Computed values

Cs₂KH₆N₃ in No. 8; r²SCAN; frequency of the highest optical mode at Γ in the computed cell 3448 cm-1
Ag2ZnSiS4 in Pc, -1.5% biaxial strain in the (010) plane; PBEsol; lowest zone-center optical phonon frequency (negative if imaginary) 35.88 cm-1; relative permittivity ε_r (electronic contribution, averaged over directions) 6.859; isotropically averaged refractive index n(λ → ∞) 2.619
Mg2NiAu4 in I4/mmm; PBEsol; near-Fermi-level density of states (DOS, window half-width ≈ 0.2 eV) 0.292 states/eV per atom; Hill-averaged shear modulus G_H 49.35 GPa; VRH Young's modulus 130.0 GPa; elastic stiffness c11 222.4 GPa; elastic stiffness c12 72.27 GPa; elastic stiffness c13 88.69 GPa
GdSnN in P4/nmm; HSEsol; average volume per atom 22.0 A^3/atom